1. YbFe4Ge2 (P4_2/mnm), (100) slab, 3.5 Å film: HSE03 net moment 1.53 μB/atom
2. RhPt2Ga2 (P-3m1), (0001) slab, 10.4 Å film: HSE12 (remark: doubtful) density of states within about 0.2 eV of the Fermi level 0.255 states/eV per atom
3. CuBiO3 (P2_1/c), (001) slab, 16.7 Å film: r²SCAN electron affinity 4.88 eV
4. Ta2W (Cmcm), (110) slab, 9.4 Å film: r2SCAN+SOC work function 3.75 eV
5. Rb4Au2O (C2/m), (010) slab, 6.5 Å film: r²SCAN ionization energy 2.95 eV
6. CoNiCu3 (R3m), (11-20) slab, 7.4 Å film: AM05 calculated band gap 0.00 eV
7. ordered AgAlSe0.5S1.5 (C2): GGA-PBEsol transverse speed of sound in a polycrystal 2.137 km/s, elastic Debye temperature 258.0 K, hole mass (harmonic mean over directions) 0.555 m_e
8. PtAl4Si (P4/mmm), neutral platinum-on-aluminum antisite defect, 24-atom cell, from the pure elements: LDA (remark: doubtful: it includes the strain energy of another functional's geometry) defect formation energy -0.56 eV